DFT results

TPSSh gives MgBe2SeS2 (Cc) (remark: doubtful: it includes the strain energy of another functional's geometry) an alloy formation enthalpy from the Cc parent compounds MgBe2Se3 and MgBe2S3 of 3.783 meV per atom.